DFT results

compound  symmetry  system  method  result
Ga4AlP4As  I-4m2  -  GGA-PBEsol  frequency of the lowest Γ-point optical mode (negative values denote imaginary frequencies) 69.10 cm^-1
Na4AgI5  R-3m  neutral Na vacancy (site 2 of 2), 30-atom cell  r²SCAN  net μ_spin per cell 0.991 μB; largest local spin magnetic moment μ_spin 0.125 μB